Computed values

When tetrakis(dimethylamido)titanium adsorbed on amorphous SiO2 with 4.1 OH per nm² (1.45 nm² cell) is calculated with transition-state theory on ωB97M-V//r²SCAN+rVV10 (remark: not checked against measurements; one patch of a glass that a learned potential made; the slab has a lower form), the Arrhenius parameter Ea of molecular desorption at 250 °C is 1.11 eV, the log10 of the rate coefficient for molecular desorption in s⁻¹ at 150 °C is 7.1, the log10 of the rate coefficient for molecular desorption in s⁻¹ at 250 °C is 9.6, the log10 of the rate coefficient for molecular desorption in s⁻¹ at 350 °C is 11.3 and the log10 of the rate coefficient for molecular desorption in s⁻¹ at 450 °C is 12.5.